r2SCAN + T-matrix and Boltzmann transport gives zirconium incorporated on the indium sublattice (ZrIn) in ZnInGaO4 (R3m, rhombohedral) (ordered host, 1×10²⁰ defects per cm³ in charge state +1, excluding free-carrier scattering) (remark: this method missed its lab check on dopants that give free carriers; the defect's scattering is probably a little low; the change in the bonds probably reaches beyond the atoms calculated; the real, disordered material conducts heat much less well) a mean phonon relaxation rate due to defect scattering at 0.5 THz of 0.0039 ns⁻¹, a mean phonon relaxation rate due to defect scattering at 1 THz of 0.063 ns⁻¹ and a mean phonon relaxation rate due to defect scattering at 1.5 THz of 0.34 ns⁻¹.